Computed values

Cs2PtF4 (space group P4/mmm) by r2SCAN+rVV10 -> net magnetization 0.00 Bohr magnetons per atom
MgAl6Si3C6O4 (space group C2) by r2SCAN -> net magnetization 0.00 Bohr magnetons per atom
NaScO2 (space group C2/c) by r2SCAN -> net magnetization 0.00 Bohr magnetons per atom
TlAlS2 (space group C2/c) by r2SCAN -> net magnetization 0.00 Bohr magnetons per atom
Rb3W2Co4As6 (space group I4/mmm) by r2SCAN (remark: the magnetic order is undecided) -> net magnetization 0.00 Bohr magnetons per atom
Ca2TeSe (space group P4/mmm) by r2SCAN+rVV10 -> net magnetization 0.00 Bohr magnetons per atom
MnICl (space group Pmmn) by r2SCAN+rVV10 -> net magnetization 0.00 Bohr magnetons per atom
Pd2In3Sn (space group C222_1) by r2SCAN -> net magnetization 0.00 Bohr magnetons per atom
CaAl6 (space group Cmmm) by r2SCAN -> net magnetization 0.00 Bohr magnetons per atom
SrEuO2 (space group R-3m) by r2SCAN (remark: the magnetic order is undecided) -> net magnetization 1.75 Bohr magnetons per atom
Al2RhV3O12 (space group C2/m) by r2SCAN -> net magnetization 0.00 Bohr magnetons per atom
sulvanite-type Cu3TaSe4 by r2SCAN+rVV10 -> net magnetization 0.00 Bohr magnetons per atom